r2SCAN+rVV10 predicts that Cu-for-Al substitution at the Al3Sc(111)‖bilayer-graphene coincidence interface (lowest-energy site, 1 solute per 0.87 nm², 3:16 surface-cell match, 30° rotation, graphene strained 1.8% and 1.8%) (remark: an idealized interface, with no sites tried inside the graphene) has a closest Cu-Al separation at the solute atom of 2.79 Å, a closest Cu-Sc separation at the solute atom of 2.91 Å, a net atomic charge of the Cu solute (Bader) of -0.95 e and a Cu solute Voronoi volume of 16.5 Å³.